{"formula": "monolayer NbOBr2 in the NbOI2 structure", "case": "at +4% strain along the metal-oxygen chain axis with the other axis held, relaxed from a polar start", "xc": "r2SCAN", "remark": "not checked against measurements", "VBM relative to the vacuum level above [eV]": -5.915, "conduction band edge E_c relative to the vacuum level on the upper side [eV]": -4.467}
{"formula": "amorphous In-Ga-Zn oxide (In:Ga:Zn = 2:1:2)", "case": "O atom (neighbours Ga at 1.95 Å (which has 5 O), Zn at 1.99 Å (3 O), Zn at 2.10 Å (6 O), Zn at 2.25 Å (5 O); 3.06 Å from the defect) at an O vacancy holding one H (charge 0; as H on metal; the missing O was bonded to 2 In and 2 Zn; nearest metals Zn at 1.9 Å, In at 2.1 Å, In at 2.3 Å, Zn at 2.4 Å and Ga at 2.7 Å)", "xc": "LAK on r²SCAN geometries", "remark": "a learned potential made the glass; it may ionize in a larger cell; this form is never the stable one in HSE06", "s-orbital spin population in the atom's PAW sphere [electrons]": 0.009, "α minus β p-electron population in the atom's PAW sphere [electrons]": 0.086}
{"formula": "gaseous InPhCl2", "case": "name: dichloro(phenyl)indium", "xc": "ωB97X-D3(BJ)", "ZPE [eV]": 2.545}
{"formula": "solute Ge(GeH3)(OH)2-GeH3 in liquid H2O", "case": "before any attack on the bond shown by the dash", "xc": "ωB97M-V/SMD//B3LYP-D4", "Ge-Ge Wiberg bond order (bond to the leaving group)": 0.93, "IAO charge on the central Ge atom [e]": 0.92, "IAO-derived partial atomic charge on the Ge being displaced [e]": 0.25, "highest occupied molecular orbital (HOMO) energy [eV]": -9.224, "LUMO energy (may be a diffuse state) [eV]": 0.907}